DFT results

| crystal | symmetry | method | remark | theoretical E_g [eV] |
|---|---|---|---|---|
| RuMnCoO6 | P4_2nm | HSE06 hybrid DFT | - | 0.82 |
| CsHoMnCl6 | P312 | HSE06 hybrid DFT | 4f levels left out | 5.51 |